When a neutral tellurium interstitial in Bi2MnSe2Te2 in P1 (28-atom supercell, referenced to the pure elements) is calculated with LDA (remark: doubtful: it includes the strain energy of another functional's geometry), the formation enthalpy is 0.95 eV. We ran r²SCAN on the (10-10) surface of MnSb in P63/mmc (13.8 Å film) (remark: doubtful: it includes the strain energy of another functional's geometry) and found that its specific surface energy is 0.74 J m-2. We ran GGA-PBE on AlInN4Sc2 in C2/m and found that its bulk elastic modulus is 193 GPa. When Ga2InO6Sc in R3 is calculated with GGA-PBEsol, the bulk elastic modulus is 195 GPa. We ran TPSS on Bi substituting for Si in diamond cubic Si in Fd-3m (1 in 32) (remark: doubtful) and found that its net spin magnetisation per cell is 0.259 Bohr magnetons and its largest single-site spin moment (m_max) is 0.006 Bohr magnetons. We ran GGA-PBEsol on a neutral Si vacancy in Mn3Si in Fm-3m (32-atom cell, Si-rich) (remark: doubtful) and found that its formation enthalpy is 4.13 eV. When a neutral Pb vacancy (site 1 of 3) in MgPbO2 in P4mm (24-atom cell, from the pure elements) is calculated with TPSS (remark: doubtful: it includes the strain energy of another functional's geometry), the formation enthalpy is 3.18 eV. We ran PBE+D3(BJ) on a two-dimensional crystal of CdI2-type hafnium diselenide (1-layer) (remark: doubtful) and found that its directional harmonic mean hole mass ⟨1/m_h*⟩⁻¹ is 0.176 m0. When a neutral cadmium-on-zinc antisite defect in Cd2STe2Zn in P3m1 (supercell of 24 atoms) is calculated with GGA-PBEsol, the mean outward displacement of first-shell atoms from the defect site is 0.129 Å and the largest host-atom relaxation distance is 0.195 Å. When a (010)-oriented PtSi2Ti surface in Pmc21 (d_slab = 14.0 Å) is calculated with r²SCAN, the mean density of states in a window of roughly ±0.2 eV centred on E_F is 0.529 states/eV per atom. When phosphorus replacing silicon in SiSn7 in P-43m (1 out of 4) is calculated with GGA-PBEsol, the energy of substitution is 0.10 eV. When a (11-20)-oriented Al2C2NbTi3 surface in P3m1 (d_slab = 7.7 Å) is calculated with GGA-PBE, the computed energy gap is 0.00 eV.